Formula  Space group  Case  Theory  Remark  Result  experiment
Au4Ag5In  -  (100)-cut slab, about 7 Å thick (on the ordered crystal's own axes)  DFT-r2SCAN  doubtful  DOS near EF (about ±0.2 eV) 0.222 states/eV per atom  -
Mn3SnGe2  P6/mmm  substitutional cadmium on the tin site, 1 in 6  AM05  doubtful: it includes the strain energy of another functional's geometry  energy of substitution 1.52 eV  -
indium (In)  P63/m  -  DFT-r2SCAN  -  DOS near EF (about ±0.4 eV) 0.449 states/eV per atom  -
beta-Ga2Se3  Cc  Rh substituting for Ga (site 1 of 2), 25% Rh  HLE16  -  computed largest gap near EF 0.907 eV; computed occupied-unoccupied gap 0.000 eV  undoped Ga2Se3 (β, Cc): band gap 2.04 eV (77 K, indirect, electroabsorption)
elemental silver (Ag)  -  substitutional gadolinium impurity, 1 in 27  DFT-r2SCAN  doubtful  DOS near EF (about ±0.4 eV) 0.284 states/eV per atom; spin polarisation near the Fermi level 2.84 %  -
BeCuS2  P-4m2  -  HISS  -  computed band gap 0.00 eV  -
1T-HfS2  P-3m1  sheet, 2 layers  rev-vdW-DF2  -  ionisation energy 6.49 eV  -
Zr4NbGa3  I4/mcm  (101) face, 11.7 Å film  vdW-DF3-opt1  doubtful: it includes the strain energy of another functional's geometry  specific surface energy 2.00 J/m^2  -
Sr2Pd4PAs3  P-4m2  neutral Pd-on-As antisite (4-fold site), 40-atom cell  DFT-r2SCAN  -  mean outward relaxation of the nearest neighbours around the defect 0.098 Å; maximum host-atom displacement 0.119 Å  -
CaPtGe  P31m  neutral interstitial platinum, 27-atom cell  r2SCAN+SOC  -  DOS near EF (about ±0.4 eV) 0.322 states/eV per atom  -
Zr2AuZn  P4/mmm  (110) face, 6.6 Å film  DFT-PBEsol  -  specific surface energy 1.65 J/m^2  -
BaN3Cl  P21/m  -  mBEEF  -  lowest photon energy hν with α ≥ 10 μm⁻¹ 5.020 eV; reflectance (589 nm) 9.556 %; RI at 589 nm 1.895; extinction coefficient k at 589 nm 0.000; RI at 193 nm 0.788; extinction coefficient k at 193 nm 1.163  -